{"compound": "Au7AgIn2Sn2", "space_group": "C2/m", "system": "Bi substituting for Sn, 1 in 4", "method": "PBEsol", "remark": "doubtful", "D(E) averaged from about 0.4 eV below to about 0.4 eV above EF [states/eV per atom]": 0.341}
{"compound": "pyrite-type PdF2", "system": "substitutional indium on the palladium site, 1 in 8", "method": "r²SCAN", "D(E) averaged from about 0.4 eV below to about 0.4 eV above EF [states/eV per atom]": 0.630}